At the scalar-relativistic CCSD(T) level, an isolated pair of neutral B and Sc atoms (lowest electronic state found, spin-unrestricted) (remark: unlike r2SCAN's) shows a 2M_S at R = 0.15 Å of 0.00 and a 2M_S at R = 0.2 Å of 0.00.
According to scalar-relativistic Hartree-Fock, an isolated neutral He–Ca atom pair (lowest electronic state found, spin-unrestricted) (remark: unlike r2SCAN's) has a 2M_S at R = 0.4 Å of 0.00, a 2M_S at R = 0.45 Å of 0.00 and a 2M_S at R = 0.5 Å of 0.00.
At the scalar-relativistic Hartree-Fock level, an isolated neutral Ta–Tl atom pair (lowest electronic state found, spin-unrestricted) (remark: unlike r2SCAN's) shows a 2M_S at R = 0.6 Å of 4, a 2M_S at R = 0.9 Å of 4, a 2M_S at R = 1 Å of 4, a 2M_S at R = 1.5 Å of 6, a 2M_S at R = 1.6 Å of 6 and a 2M_S at R = 1.8 Å of 6.
At the scalar-relativistic MP2 level, an isolated neutral Zn–Ta atom pair (lowest electronic state found, spin-unrestricted) (remark: unlike r2SCAN's) shows a 2M_S at R = 2.6 Å of 3.
According to scalar-relativistic r²SCAN, a neutral Ag atom interacting with a second neutral Ag atom in vacuum (lowest electronic state found, spin-unrestricted) has a 2M_S at R = 2.4 Å of 0.00.
According to scalar-relativistic r²SCAN, an isolated pair of neutral Sb and La atoms (lowest electronic state found, spin-unrestricted) has a 2M_S at R = 0.8 Å of 4, a 2M_S at R = 0.9 Å of 6, a 2M_S at R = 1 Å of 2, a 2M_S at R = 1.1 Å of 2, a 2M_S at R = 1.2 Å of 2 and a 2M_S at R = 1.3 Å of 2.
According to scalar-relativistic CCSD(T), an isolated neutral Sc–Cu atom pair (lowest electronic state found, spin-unrestricted) (remark: unlike r2SCAN's) has a 2M_S at R = 1.8 Å of 0.00, a 2M_S at R = 2 Å of 0.00 and a 2M_S at R = 2.2 Å of 0.00.
At the scalar-relativistic r²SCAN level, an isolated neutral Y–Ru atom pair (lowest electronic state found, spin-unrestricted) shows a 2M_S at R = 0.3 Å of 1, a 2M_S at R = 0.35 Å of 1, a 2M_S at R = 0.45 Å of 3, a 2M_S at R = 0.5 Å of 1, a 2M_S at R = 0.6 Å of 1 and a 2M_S at R = 0.7 Å of 1.
At the scalar-relativistic r²SCAN level, an isolated neutral C–Ar atom pair (lowest electronic state found, spin-unrestricted) shows a 2M_S at R = 0.35 Å of 0.00, a 2M_S at R = 0.4 Å of 0.00, a 2M_S at R = 0.45 Å of 0.00, a 2M_S at R = 0.5 Å of 0.00, a 2M_S at R = 0.6 Å of 2 and a 2M_S at R = 0.7 Å of 2.
According to scalar-relativistic r²SCAN, an isolated neutral La–Ta atom pair (lowest electronic state found, spin-unrestricted) has a 2M_S at R = 0.4 Å of 0.00, a 2M_S at R = 0.45 Å of 0.00, a 2M_S at R = 0.5 Å of 0.00, a 2M_S at R = 0.6 Å of 0.00, a 2M_S at R = 0.7 Å of 4 and a 2M_S at R = 0.8 Å of 0.00.
At the scalar-relativistic r²SCAN level, an isolated pair of neutral Rh and Lu atoms (lowest electronic state found, spin-unrestricted) shows a 2M_S at R = 0.35 Å of 0.00, a 2M_S at R = 0.4 Å of 2, a 2M_S at R = 0.45 Å of 2, a 2M_S at R = 0.5 Å of 2, a 2M_S at R = 0.6 Å of 2 and a 2M_S at R = 0.7 Å of 2.
According to scalar-relativistic PBE0, an isolated neutral Y–Hg atom pair (lowest electronic state found, spin-unrestricted) (remark: unlike r2SCAN's) has a 2M_S at R = 0.7 Å of 1 and a 2M_S at R = 2.4 Å of 1.
At the scalar-relativistic ωB97M-V level, an isolated pair of neutral La and Tl atoms (lowest electronic state found, spin-unrestricted) (remark: unlike r2SCAN's) shows a 2M_S at R = 1 Å of 2.
At the scalar-relativistic r²SCAN level, an isolated pair of neutral I and Bi atoms (lowest electronic state found, spin-unrestricted) shows a 2M_S at R = 0.4 Å of 2, a 2M_S at R = 0.45 Å of 2, a 2M_S at R = 0.5 Å of 2, a 2M_S at R = 0.7 Å of 2, a 2M_S at R = 0.8 Å of 4 and a 2M_S at R = 0.9 Å of 2.
At the scalar-relativistic r²SCAN level, an isolated neutral F–Zn atom pair (lowest electronic state found, spin-unrestricted) shows a 2M_S at R = 1 Å of 1, a 2M_S at R = 1.1 Å of 1, a 2M_S at R = 1.2 Å of 1, a 2M_S at R = 1.3 Å of 1, a 2M_S at R = 1.4 Å of 1 and a 2M_S at R = 1.5 Å of 1.
At the scalar-relativistic CCSD(T) level, an isolated neutral H–Rb atom pair (lowest electronic state found, spin-unrestricted) (remark: less sure, as one determinant describes the pair poorly; unlike r2SCAN's) shows a 2M_S at R = 0.7 Å of 0.00.